Crystal; System; Theory; Remark; Result
In-Ga-O in the amorphous phase (In:Ga at. ratio 1:5); "O atom (neighbours Ga at 1.87 Å (which has 4 O), Ga at 1.90 Å (4 O), Ga at 2.03 Å (4 O); 2.38 Å from the defect) at an O vacancy (charge 0; the missing O was bonded to 1 In and 2 Ga; nearest metals Ga at 1.4 Å, In at 1.7 Å, Ga at 2.6 Å, Ga at 3.5 Å and Ga at 3.5 Å)"; HSE06 ΔSCF on r2SCAN geometries; "not checked against measurements; a learned potential made the glass; includes a lasting rearrangement of the glass"; core-level O 1s binding-energy shift (relative to its element's mean in the defect-free film) -0.15 eV
Al2O3/Si(001) stack; "O atom (bonded to 3 Al at 1.80 to 1.90 Å; 1.4 Å from the defect's centre; 4.7 Å into the amorphous Al2O3 from the interface) at an O vacancy (charge +2; 4.3 Å into the amorphous Al2O3 from the interface) in a stack"; HSE06 ΔSCF; "atoms' shifts narrowly missed their lab check; one small model of the interface; includes a wider rearrangement of the stack; an unsure alignment"; core-level O 1s binding-energy shift (relative to the mean line inside the amorphous Al2O3 without the defect) 0.47 eV
amorphous In-Ga-Zn-O (In:Ga:Zn = 1:4:1); O atom (of those within 4 Å) whose 1s level changes most at an O vacancy (charge +2); HSE06 ΔSCF on r2SCAN geometries; "not checked against measurements; a learned potential made the glass; without the cell's charged background, about 0.2 eV higher per unit of positive charge; most sites include a lasting rearrangement of the glass"; "core-level O 1s binding-energy shift (relative to its element's mean in the defect-free film, mean over the 3 sites where it's bonded to 2 In and 2 Ga) 0.30 eV; core-level O 1s binding-energy shift (relative to its element's mean in the defect-free film, mean over the 5 sites where it's bonded to 1 In and 2 Ga) -0.11 eV; core-level O 1s binding-energy shift (relative to its element's mean in the defect-free film, mean over the 3 sites where it's bonded to 1 In, 1 Ga and 1 Zn) -0.22 eV"
In-Zn-O in the amorphous phase (In:Zn at. ratio 1:1); "O atom (of a hydroxyl; neighbours Zn at 2.03 Å (which has 5 O), In at 2.27 Å (6 O), In at 2.36 Å (5 O); H at 0.984 Å; 0.98 Å from the defect) at interstitial H (charge +1; as a hydroxyl; nearest metals Zn at 2.5 Å, Zn at 2.6 Å, Zn at 2.6 Å, In at 2.6 Å and In at 2.8 Å)"; HSE06 ΔSCF on r2SCAN geometries; "a learned potential made the glass; without the cell's charged background, about 0.2 eV higher per unit of positive charge"; core-level O 1s binding-energy shift (relative to its element's mean in the defect-free film) 1.20 eV
amorphous SiO2 on amorphous InGaZnO4; "O atom (bonded to 1 Si at 1.65 Å and 2 In at 2.15 to 2.18 Å; 3.9 Å from the defect's centre; 1.5 Å into the amorphous SiO2 from the interface) at an O vacancy with added H (charge +3; 1.8 Å into the amorphous InGaZnO4 from the interface) in a stack"; r2SCAN ΔSCF on HSE06 geometries; "atoms' shifts narrowly missed their lab check; one small model of the interface; includes a wider rearrangement of the stack; atoms move off their sites; the passivant doesn't stay bonded at the defect; a lower structure may be missing"; core-level O 1s binding-energy shift (relative to the same atom without the defect) 1.13 eV
amorphous SiO2 with an amorphous Al2O3 overlayer; "O atom (bonded to 3 Al at 1.71 to 1.87 Å; 1.8 Å from the defect's centre; 1.5 Å into the amorphous Al2O3 from the interface) at an O vacancy with added 2 H (charge 0; 2.2 Å into the amorphous Al2O3 from the interface) in a stack"; PBEsol ΔSCF on HSE06 geometries; "atoms' shifts narrowly missed their lab check; one small model of the interface"; "core-level O 1s binding-energy shift (relative to the same atom without the defect) 0.22 eV; initial-state part of the O 1s shift (relative to the same atom without the defect) 0.25 eV; final-state (screening) part of the O 1s shift (relative to the same atom without the defect) -0.03 eV"
amorphous In-Zn oxide (In:Zn = 1:2); O atom (of those within 4 Å) whose 1s level changes most at interstitial H (charge -1); HSE06 ΔSCF on r2SCAN geometries; "not checked against measurements; a learned potential made the glass; without the cell's charged background, about 0.2 eV higher per unit of positive charge; some sites may ionize in a larger cell; some sites aren't minima in HSE06; some sites include a lasting rearrangement of the glass; most sites probably have a lower form"; "core-level O 1s binding-energy shift (relative to its element's mean in the defect-free film, mean over 28 sites) -0.30 eV; core-level O 1s binding-energy shift (relative to its element's mean in the defect-free film, lowest of 28 sites) -1.07 eV; core-level O 1s binding-energy shift (relative to its element's mean in the defect-free film, highest of 28 sites) 0.48 eV; core-level O 1s binding-energy shift (relative to its element's mean in the defect-free film, mean over the 10 sites where it's bonded to 2 In and 2 Zn) -0.26 eV; core-level O 1s binding-energy shift (relative to its element's mean in the defect-free film, mean over the 3 sites where it's bonded to 3 In) -0.84 eV; core-level O 1s binding-energy shift (relative to its element's mean in the defect-free film, mean over the 8 sites where it's bonded to 1 In and 3 Zn) -0.19 eV"
hydroxylated (0001) slab of hexagonal La2O3 (OH coverage: 10.0 nm⁻²); "surface O atom (bonded to 5 La; 3.3 Å below the adsorbate-free surface's top heavy atom; one of 2 alike) beside reacted H2S (split into SH (on La) and H (on O)), adsorbed at an areal density of 0.83/nm²"; r2SCAN ΔSCF on r2SCAN+rVV10 geometries; "its lab check passed, but had no case like this; one of several forms of this termination; the surface is metastable, as it has a lower form; the substrate's O line converged slowly; other products may be lower; a little less sure, as it converged slowly"; "core-level O 1s binding-energy shift (relative to the substrate's own line) -0.21 eV; final-state (screening) part of the O 1s shift (relative to the substrate's own line) -0.11 eV"